Simulation summary

Task: estimate the r²SCAN+D3(BJ)-ATM result for C12H12I4CuN2 (P-1) (remark: doubtful: a missing or small moment may come from starting with too little spin, or none).
Answer: theoretical band gap 0.00 eV

Task: estimate the SOGGA result for calcium palladium arsenide (CaPdAs) (P-6m2).
Answer: theoretical band gap 0.00 eV

Task: estimate the evGW0@r²SCAN result for Pb2YSbO6 (Fm-3m).
Answer: theoretical band gap 2.81 eV

Task: estimate the rev-vdW-DF2 result for indium telluride (In2Te) (Cmcm) (external pressure of 4 GPa).
Answer: theoretical band gap 0.00 eV

Task: estimate the DFT (r2SCAN) result for MgSc4Al5 intermetallic (P4/mmm) (ε_biax = +1.5% in the (001) plane).
Answer: theoretical band gap 0.00 eV

Measurements on unstrained Ni (Fm-3m) find a band gap of 0 eV (a metal, no gap).
Q: What does DFT-PBEsol give for Ni (Fm-3m) (+1.5% biaxial strain in the (110) plane, other dimensions held)?
A: The theoretical band gap is 0.00 eV.

Q: What does MS0 give for ZrRh2Cu intermetallic (I4/mmm)?
A: The theoretical band gap is 0.00 eV.

Q: What does hybrid DFT (HSE06) give for lead bismuth oxide (Pb7Bi3O2) (I4/mmm)?
A: The theoretical band gap is 0.00 eV.

Task: estimate the hybrid DFT (HSE06) result for cadmium copper oxide (Cd5CuO6) (P31m) (remark: doubtful).
Answer: theoretical band gap 0.78 eV

Task: estimate the HSEsol result for Ba2AgMg4Al3 intermetallic (P-4m2).
Answer: theoretical band gap 0.00 eV

Task: estimate the rVV10 result for C7H7ClO4 (P-1).
Answer: theoretical band gap 2.59 eV

Task: estimate the r²SCAN-L result for ScAu4Sn intermetallic (F-43m).
Answer: theoretical band gap 0.00 eV